Computed values

r²SCAN+rVV10 predicts that triclinic Nb₂S₉ (space group P-1, #2) (calculated at 300 K) has a median speed of the phonons responsible for heat conduction along the hardest heat-flow direction of 1.3 km s⁻¹ and a median phonon scattering time for heat-carrying modes in the direction of poorest heat conduction of 20 ps.
r²SCAN+rVV10 gives TlGaTe2 (space group I4/mcm) (at 300 K) a median speed of the phonons responsible for heat conduction along the hardest heat-flow direction of 0.92 km s⁻¹ and a median phonon scattering time for heat-carrying modes in the direction of poorest heat conduction of 15 ps.
r²SCAN+rVV10 gives HgCdTe2 (space group Pnma) (at 300 K) a median speed of the phonons responsible for heat conduction along the hardest heat-flow direction of 0.61 km s⁻¹ and a median phonon scattering time for heat-carrying modes in the direction of poorest heat conduction of 5.5 ps.
r²SCAN+rVV10 predicts that monoclinic BaSiP₂ (space group C2/c, #15) (calculated at 300 K) has a median v_g (heat carriers, highest-κ direction) of 1.7 km s⁻¹ and a median lifetime of phonons carrying heat along the best-conducting direction of 3.6 ps.
r²SCAN+rVV10 predicts that monoclinic ZnAs₂O₄ (space group P2₁/c, #14) (calculated at 300 K) has a median v_g (heat carriers, highest-κ direction) of 1.6 km s⁻¹ and a median lifetime of phonons carrying heat along the best-conducting direction of 12 ps.
r²SCAN+rVV10 predicts that orthorhombic SiSeS (space group Cmmm, #65) (calculated at 600 K) has a median v_g (heat carriers, highest-κ direction) of 3.2 km s⁻¹ and a median lifetime of phonons carrying heat along the best-conducting direction of 3.0 ps.
r²SCAN+rVV10 predicts that orthorhombic Rb₂CoS₂ (space group Ibam, #72) (calculated at 300 K) has a median speed of the phonons responsible for heat conduction along the hardest heat-flow direction of 1.3 km s⁻¹ and a median phonon scattering time for heat-carrying modes in the direction of poorest heat conduction of 8.2 ps.
r²SCAN+rVV10 predicts that orthorhombic KCuS (space group Pnma, #62) (calculated at 300 K) has a median v_g (heat carriers, highest-κ direction) of 1.7 km s⁻¹ and a median lifetime of phonons carrying heat along the best-conducting direction of 5.5 ps.